Calculated properties

| Compound | Symmetry | Case | Theory | Result |
|---|---|---|---|---|
| monoclinic NbP₂Ta | Pc, no. 7 | under biaxial strain of +2% in the (001) plane, other dimensions fixed | DFT-PBEsol | lowest optical phonon at the zone centre (negative if imaginary) 129.4 cm⁻¹ |
| rhombohedral AlAuTe₂ | R3̄m, no. 166 | - | PET-OMAD-S (machine-learned potential) | elastic constant C44 32.98 GPa; Poisson's ratio (Hill average) 0.362; longitudinal speed of sound in a polycrystal 3.658 km/s; transverse speed of sound in a polycrystal 1.702 km/s; elastic Debye temperature 199.2 K |